Simulation summary

* reaction Rh(acac)(cod)* → Rh(acac)* + cod* on Rh(211) precovered with 5.6 Al per nm², 1.78 nm² cell, acac: acetylacetonate, cod: 1,5-cyclooctadiene: rev-vdW-DF2 TS Rh···C distance (bond cleavage) 2.57 Å, TS imaginary mode frequency with a frozen slab (absolute value) 50 cm^-1, net atomic Bader charges summed over the adsorbate in the transition state -2.04 e, ΔE_ZPE‡ for the forward reaction -0.03 eV